## rock-salt LaTe (Fm-3m)
r2SCAN+rVV10 results
mass per unit volume: 6.56 g cm⁻³
E_coh: 5.21 eV atom⁻¹
electronic density of states at the Fermi level N(EF): 0.694 per eV per atom
measured: density 6.68 g/cm³ (cubic, theoretical density)

## GaIn₃Zn₄As₄Te₄(111̄) surface (P1, no. 1)
r2SCAN+rVV10 results
surface energy γ: 0.65 J/m2

## AlGaSe₃ (P3̄m1, no. 164)
r2SCAN+rVV10 results
volume: 23.3 Å^3/atom

## TiHf₇ScN₁₁ (Cm, no. 8)
r2SCAN results
calculated bandgap: 0.00 eV

## Li4Ir7As6 (Im-3m)
r2SCAN results
modulus of rigidity: 95 GPa
Young's modulus: 240 GPa

## PbHf₁₂Ge₅C₆ (P6̄2m, no. 189)
r2SCAN results
calculated bandgap: 0.00 eV

## TaCuO₃ (C2/m, no. 12)
HSE06 results
magnetic moment: 0.00 Bohr magnetons per atom

## PdZn₂₆O₂₇ (I4/mmm, no. 139)
r2SCANh results
magnetic moment: 0.00 Bohr magnetons per atom

## Nb₈Ba₃O₁₁F₂ (I4/mmm, no. 139)
r2SCAN results
enthalpy of formation: -2.70 eV atom⁻¹

## HgRbI₃ (P2₁/c, no. 14)
HSE06 results
calculated bandgap: 3.08 eV

## YPd (Pnma), (001) surface
r2SCAN results
workfunction: 3.19 eV

## NaAgGa2O4 (Pc)
HSE06 results
enthalpy of formation: -1.59 eV atom⁻¹

## MgSrGe (Pnma, no. 62)
r2SCAN results
B0: 44 GPa

## YAgSb2 (P4/nmm)
r2SCAN results
modulus of rigidity: 32 GPa
Young's modulus: 84 GPa

## Cu2BeSiTe4 (I-4)
r2SCAN+rVV10 results
enthalpy of formation: -0.19 eV atom⁻¹

## SnIn₃AuNa (Cmcm, no. 63)
r2SCAN results
volume: 24.8 Å^3/atom

## SnIn₂O₅(101̄) surface (C2/c, no. 15)
r2SCAN results
ionization potential: 6.69 eV

## IrFeSc₄CsTe₂ (P4/mmm, no. 123), ISPIN = 1
r2SCAN results
volume: 26.4 Å^3/atom

## VInTe₂O₈ (P2₁/c, no. 14)
HSE06 results
calculated smallest direct band-gap energy Eg,dir: 4.10 eV

## Ga₂Ca₃Te₂O₁₂ (I4̄2d, no. 122)
r2SCAN results
enthalpy of formation: -2.14 eV atom⁻¹

## CrTi₃C₄(021) surface (Cmmm, no. 65), slab: large
r2SCAN results
H adsorption energy (r2SCAN): -0.30 eV
S adsorption energy (r2SCAN): -1.04 eV
r2SCAN adsorption energy of H relative to that of S: 0.73 eV

## NbTaZnO₆(010) surface (P2₁2₁2, no. 18)
r2SCAN results
Ead (intact H₂, r2SCAN): -0.18 eV

## Rh₂HgS₄ (Fd3̄m, no. 227)
r2SCAN results
volume: 19.0 Å^3/atom

## ReSb5O12(SO4)4 (P-1)
r2SCAN results
mass per unit volume: 4.79 g cm⁻³
E_hull (compound itself excluded from the hull): -8 meV per atom
E_coh: 4.28 eV atom⁻¹

## TaTl₃O₄ (Imm2, no. 44)
r2SCAN results
magnetic moment: 0.00 Bohr magnetons per atom

## zirconium titanate(101) surface (I4̄m2, no. 119)
r2SCAN+rVV10 results
surface energy γ: 0.97 J/m2

## Rh₂Ce₂O₇ (Fd3̄m, no. 227)
HSE06 results
calculated smallest direct band-gap energy Eg,dir: 1.69 eV

## V₄CsO₈(010) surface (Cm, no. 8)
r2SCAN results
surface energy γ: 0.68 J/m2

## Zn₂PbO₄ (P4₁22, no. 91)
r2SCAN+rVV10 results
volume: 12.1 Å^3/atom

## Ta₂Zr₂C₃ (R3̄m, no. 166)
r2SCAN results
enthalpy of formation: -0.87 eV atom⁻¹

## Gd2VO2Se2 (R-3m), (0001) surface, another cut
r2SCAN results
remark: may be polar
surface energy γ: 1.71 J/m2

## PtTa(110) surface (P4/nmm, no. 129)
r2SCAN results
surface energy γ: 2.14 J/m2